harmonic transition-state theory on optB88-vdW//rev-vdW-DF2 gives the reaction SiH3OC(CH3)(CHC(CH3)(O))* → SiH2OC(CH3)(CHC(CH3)(O))* + H* on Cu(111) (remark: the same calculation in rev-vdW-DF2 missed its lab check on barriers; a lower, chelated state may have been missed; it probably has a faster way to split) a log10 of the forward rate constant in s⁻¹ (200 °C) of 12.1, a log10 of the forward rate constant in s⁻¹ (300 °C) of 12.1 and a log10 of the forward rate constant in s⁻¹ (400 °C) of 12.2.
harmonic transition-state theory on optB88-vdW//rev-vdW-DF2 predicts that the reaction CH3C(CH)CHC(CH2)CH2* + O* → CH3C(C)CHC(CH2)CH2* + OH* on Ru(10-15) (remark: the same calculation in rev-vdW-DF2 missed its lab check on barriers) has a log10 of the forward rate constant in s⁻¹ (200 °C, per site at unit coverages) of 1.9, a log10 of the forward rate constant in s⁻¹ (300 °C, per site at unit coverages) of 3.8, a log10 of the forward rate constant in s⁻¹ (400 °C, per site at unit coverages) of 5.2 and a log10 of the backward rate constant in s⁻¹ (300 °C, per site at unit coverages) of 1.8.
harmonic transition-state theory on r2SCAN+rVV10//rev-vdW-DF2 predicts that the reaction CH2NH2* → CHNH2* + H* on Mo(111) (remark: the same calculation in rev-vdW-DF2 missed its lab check on barriers) has a log10 of the forward rate constant in s⁻¹ (200 °C) of 6.8, a log10 of the forward rate constant in s⁻¹ (300 °C) of 7.9, a log10 of the forward rate constant in s⁻¹ (400 °C) of 8.7 and a log10 of the backward rate constant in s⁻¹ (300 °C, per site at unit coverages) of 6.7.
harmonic transition-state theory on optB88-vdW//rev-vdW-DF2 predicts that the surface reaction Al(CH₃)₃(ads) + WF₆(ads) → Al(CH₃)₃F(ads) + WF₅(ads) on W(110) (remark: the same calculation in rev-vdW-DF2 missed its lab check on barriers; an adsorbed state has a lower form, perhaps behind a barrier; no saddle, as the path falls straight to the products; further bonds break past the saddle) has a log10 of the forward rate constant in s⁻¹ (200 °C, per site at unit coverages) of 13.0, a log10 of the forward rate constant in s⁻¹ (300 °C, per site at unit coverages) of 13.1 and a log10 of the forward rate constant in s⁻¹ (400 °C, per site at unit coverages) of 13.1.